Calculated properties

## (001)-oriented MgSeO₄ surface in No. 63
r²SCAN+U+rVV10 results
surface energy per unit area: 0.93 J/m^2

## Zr2Te in P63/mmc, (0001) surface
r2SCAN results
surface energy per unit area: 1.09 J/m^2

## (011)-oriented La₇Cu₁₆ZnO₃₂ surface in No. 1
r2SCAN results
surface energy per unit area: 1.35 J/m^2

## (102)-oriented AgHg₂GaSe₄ surface in No. 82
r²SCAN+rVV10 results
surface energy per unit area: 0.38 J/m^2

## (112)-oriented T2-V₅SiB₂ surface
r2SCAN results
surface energy per unit area: 3.47 J/m^2

## (2-1-11)-oriented MoGaGe surface in No. 153
r2SCAN results
surface energy per unit area: 1.65 J/m^2

## (110)-oriented Nb₄MoSn₂Si surface in No. 140
r2SCAN results
surface energy per unit area: 1.71 J/m^2

## HgAlI4 in P-1, (210) surface
r²SCAN+rVV10 results
surface energy per unit area: 0.16 J/m^2

## (221)-oriented K₂TiO₃ surface in No. 63
r²SCAN+rVV10 results
surface energy per unit area: 0.70 J/m^2

## (105)-oriented Ti₃CN₂ surface in No. 71
r2SCAN results
surface energy per unit area: 1.91 J/m^2

## MgIn2GeN4 in I-42m, (102) surface
r2SCAN results
surface energy per unit area: 1.73 J/m^2

## (110)-oriented Zn₂SnO₄ surface in No. 95
r2SCAN results
surface energy per unit area: 1.21 J/m^2

## (201)-oriented La₃Ni₂O₇-2222 surface in No. 63
r2SCAN results
surface energy per unit area: 1.26 J/m^2

## (001)-oriented LiTaWO₆ surface in No. 113
r²SCAN+rVV10 results
surface energy per unit area: 0.44 J/m^2

## (0001)-oriented CsSbTeO₆ surface in No. 149
r2SCAN results
remark: may be polar
surface energy per unit area: 0.95 J/m^2

## (211)-oriented B2 HfPd surface
r2SCAN results
surface energy per unit area: 1.68 J/m^2

## (001)-oriented Y₃ZnC₃ surface in No. 51
r²SCAN+D4 results
surface energy per unit area: 1.45 J/m^2

## alpha-V2O5 in Pmmn, (001) surface
r²SCAN+U results
surface energy per unit area: 0.13 J/m^2

## (010)-oriented In₃₁TcTe₁₆S₃₂ surface in No. 1
r²SCAN+rVV10 results
surface energy per unit area: 0.52 J/m^2

## HgAsO3 in P-31m, (10-11) surface
r2SCAN results
surface energy per unit area: 0.50 J/m^2

## (110)-oriented Mg₂MnPd₆ surface in No. 136
r2SCAN results
surface energy per unit area: 1.51 J/m^2

## CaPd2Ag in I4/mmm, (112) surface
PBEsol results
surface energy per unit area: 1.13 J/m^2

## (110)-oriented La₂Rh₄In₃ surface in No. 64
r2SCAN results
surface energy per unit area: 1.11 J/m^2

## (100)-oriented La₃TiO surface in No. 221
r²SCAN+rVV10 results
surface energy per unit area: 1.04 J/m^2

## (103)-oriented Zr₂Nb₂Pt surface in No. 139
r²SCAN+rVV10 results
surface energy per unit area: 2.21 J/m^2

## KTaWO6 in Ima2, (011) surface
r2SCAN results
surface energy per unit area: 0.66 J/m^2

## (111)-oriented LuB₄ surface in No. 127
r²SCAN+rVV10 results
surface energy per unit area: 2.32 J/m^2

## (100)-oriented TiFeCo₄Si₂ surface in No. 123
r2SCAN results
surface energy per unit area: 2.37 J/m^2

## (111)-oriented Zr₃Ge₂ surface in No. 127
r2SCAN results
surface energy per unit area: 1.88 J/m^2

## (051)-oriented Sc₇Ge₂Te₂ surface in No. 44
r2SCAN results
surface energy per unit area: 0.95 J/m^2

## K2AgP in Cmcm, (311) surface
r2SCAN results
remark: perhaps lowered by a distortion
surface energy per unit area: 0.54 J/m^2

## strontiofluorite (SrF₂), (111) face
r²SCAN+U+rVV10 results
surface energy per unit area: 0.54 J/m^2
experiment: surface energy = 0.356 J/m² (single crystal, (111) face, cleavage)